DFT results

r2SCAN+rVV10 and r2SCAN run on BS2 (P21/c) finished: band center of the strongest IR absorption = 840 cm-1, I_IR of the strongest band = 661 km/mol, total intensity of the IR-active modes = 873 km/mol, max. polar LO freq. = 1017 cm-1
DFT-r2SCAN run on BaCa2Ti2H14 (I4/mmm) finished: band center of the strongest IR absorption = 1150 cm-1, I_IR of the strongest band = 8914 km/mol, total intensity of the IR-active modes = 25451 km/mol, max. polar LO freq. = 1483 cm-1
r2SCAN+U and HSE06 run on srebrodolskite (Ca2Fe2O5) finished: band center of the strongest IR absorption = 312 cm-1, I_IR of the strongest band = 1095 km/mol, total intensity of the IR-active modes = 7855 km/mol, max. polar LO freq. = 747 cm-1
r2SCAN+rVV10 and r2SCAN run on PtGeSeS2 (C2/m) finished: band center of the strongest IR absorption = 353 cm-1, I_IR of the strongest band = 215 km/mol, total intensity of the IR-active modes = 647 km/mol, max. polar LO freq. = 415 cm-1
DFT-r2SCAN run on RhSbSe (P213) finished: band center of the strongest IR absorption = 243 cm-1, I_IR of the strongest band = 331 km/mol, total intensity of the IR-active modes = 733 km/mol, max. polar LO freq. = 255 cm-1
r2SCAN+rVV10 and r2SCAN run on Ba2CaIn2P4 (C2/m) finished: band center of the strongest IR absorption = 224 cm-1, I_IR of the strongest band = 962 km/mol, total intensity of the IR-active modes = 4844 km/mol, max. polar LO freq. = 349 cm-1
DFT-r2SCAN run on AgCuCdSiS4 (I-4) finished: band center of the strongest IR absorption = 476 cm-1, I_IR of the strongest band = 1248 km/mol, total intensity of the IR-active modes = 2470 km/mol, max. polar LO freq. = 523 cm-1
r2SCAN+U and HSE06 run on MgVSi2O6 (C2/c) finished: band center of the strongest IR absorption = 947 cm-1, I_IR of the strongest band = 1083 km/mol, total intensity of the IR-active modes = 6929 km/mol, max. polar LO freq. = 1149 cm-1
r2SCAN+rVV10 and r2SCAN run on Zn2TeSe (I-42d) finished: band center of the strongest IR absorption = 197 cm-1, I_IR of the strongest band = 212 km/mol, total intensity of the IR-active modes = 637 km/mol, max. polar LO freq. = 235 cm-1
DFT-r2SCAN run on olivine-type Mg2SiS4 finished: band center of the strongest IR absorption = 251 cm-1, I_IR of the strongest band = 487 km/mol, total intensity of the IR-active modes = 3386 km/mol, max. polar LO freq. = 594 cm-1
r2SCAN and HSE06 run on Ag(AsF6)F (Pnma) finished: band center of the strongest IR absorption = 525 cm-1, I_IR of the strongest band = 627 km/mol, total intensity of the IR-active modes = 2342 km/mol, max. polar LO freq. = 755 cm-1
r2SCAN+rVV10 and r2SCAN run on BaSrTiSe4 (P21/m) finished: band center of the strongest IR absorption = 376 cm-1, I_IR of the strongest band = 229 km/mol, total intensity of the IR-active modes = 1305 km/mol, max. polar LO freq. = 391 cm-1
r2SCAN+rVV10 and r2SCAN run on Nb2O5 (P21/m) finished: band center of the strongest IR absorption = 478 cm-1, I_IR of the strongest band = 2829 km/mol, total intensity of the IR-active modes = 10847 km/mol, max. polar LO freq. = 1025 cm-1
DFT-r2SCAN run on PbC4NH5S2 (P-1) finished: band center of the strongest IR absorption = 1002 cm-1, I_IR of the strongest band = 400 km/mol, total intensity of the IR-active modes = 2296 km/mol, max. polar LO freq. = 3474 cm-1
r2SCAN+U and HSE06 run on CrWF6 (R-3) finished: band center of the strongest IR absorption = 518 cm-1, I_IR of the strongest band = 1607 km/mol, total intensity of the IR-active modes = 2871 km/mol, max. polar LO freq. = 667 cm-1
r2SCAN+U and HSE06 run on MnO2 (I4/m) finished: band center of the strongest IR absorption = 529 cm-1, I_IR of the strongest band = 1184 km/mol, total intensity of the IR-active modes = 3464 km/mol, max. polar LO freq. = 812 cm-1
DFT-r2SCAN run on Ca3In2Si3O12 (Ia-3d) finished: band center of the strongest IR absorption = 827 cm-1, I_IR of the strongest band = 4442 km/mol, total intensity of the IR-active modes = 14141 km/mol, max. polar LO freq. = 978 cm-1
r2SCAN+U and HSE06 run on MnGaMoO6 (P42nm) finished: band center of the strongest IR absorption = 447 cm-1, I_IR of the strongest band = 3142 km/mol, total intensity of the IR-active modes = 12994 km/mol, max. polar LO freq. = 772 cm-1
r2SCAN+U and HSE06 run on FeAlTiO5 (Cmc21) finished: band center of the strongest IR absorption = 493 cm-1, I_IR of the strongest band = 2761 km/mol, total intensity of the IR-active modes = 9239 km/mol, max. polar LO freq. = 894 cm-1
r2SCAN+rVV10 and r2SCAN run on Ba2ZnAs2 (Ibam) finished: band center of the strongest IR absorption = 155 cm-1, I_IR of the strongest band = 355 km/mol, total intensity of the IR-active modes = 1378 km/mol, max. polar LO freq. = 200 cm-1
DFT-r2SCAN run on β-Li3TaO4 finished: band center of the strongest IR absorption = 278 cm-1, I_IR of the strongest band = 852 km/mol, total intensity of the IR-active modes = 6102 km/mol, max. polar LO freq. = 831 cm-1
r2SCAN+rVV10 and PBEsol run on TlGdTe2 (R-3m) finished: band center of the strongest IR absorption = 107 cm-1, I_IR of the strongest band = 509 km/mol, total intensity of the IR-active modes = 750 km/mol, max. polar LO freq. = 156 cm-1
DFT-r2SCAN run on Bi2Pd(SeO3)4 (P21/c) finished: band center of the strongest IR absorption = 616 cm-1, I_IR of the strongest band = 2384 km/mol, total intensity of the IR-active modes = 13564 km/mol, max. polar LO freq. = 834 cm-1
DFT-r2SCAN run on Ca2ZnF6 (P21/c) finished: band center of the strongest IR absorption = 346 cm-1, I_IR of the strongest band = 438 km/mol, total intensity of the IR-active modes = 2240 km/mol, max. polar LO freq. = 502 cm-1